formula  symmetry  case  functional  remark  result
m-hafnium oxide  -  Ba incorporated on the Hf sublattice neighboring an O vacancy defect, O site surrounded by 3 Hf atoms averaging 2.08 Å away, m_tot(q = +2) = 0 μB, m_tot(q = +1) = 1 μB  HSE06  one charge is never the lowest (negative U); one vibration describes it poorly; such values missed their lab check  ħΩ (charge +2, +2/+1 configuration coordinate) 56 meV; ħΩ (charge +1, +2/+1 configuration coordinate) 30 meV
InGaZnO4  P2/m  Ga on Zn's site next to a vacancy of In, with its cations ordered, on the In site with 6 O neighbours at a mean 2.19 Å, net spin 2 μB at charge +2 and 1 μB at charge +1  r2SCAN  the same atoms are lower as another defect; one charge would lose its carrier to a band; such values missed their lab check  ħΩ (charge +2, +2/+1 configuration coordinate) 23 meV; E_rel (q = +1, from the q = +2 geometry) 0.58 eV; HR factor, q = +1, starting at the q = +2 geometry 13; ħΩ (charge +1, +2/+1 configuration coordinate) 32 meV; full width at half maximum of the emission band at 0 K for electron capture at charge +2 0.42 eV
bixbyite indium oxide  -  Y incorporated on the In sublattice, In site surrounded by 6 O atoms averaging 2.19 Å away, m_tot(q = +1) = 1 μB, m_tot(q = 0) = 0 μB  HSE06  such values missed their lab check  ħΩ (charge +1, +1/0 configuration coordinate) 24 meV; E_rel (q = 0, from the q = +1 geometry) 1.32 eV; HR factor, q = 0, starting at the q = +1 geometry 34; ħΩ (charge 0, +1/0 configuration coordinate) 36 meV; full width at half maximum of the emission band at 0 K for electron capture at charge +1 0.59 eV
anatase TiO2  I41/amd  Ni on Ti's site, net spin 1 μB at charge +1 and 0 μB at charge 0  r2SCAN  the same atoms are lower as another defect; such values missed their lab check  ħΩ (charge +1, +1/0 configuration coordinate) 32 meV; E_rel (q = 0, from the q = +1 geometry) 1.12 eV; HR factor, q = 0, starting at the q = +1 geometry 22; ħΩ (charge 0, +1/0 configuration coordinate) 45 meV; full width at half maximum of the emission band at 0 K for electron capture at charge +1 0.55 eV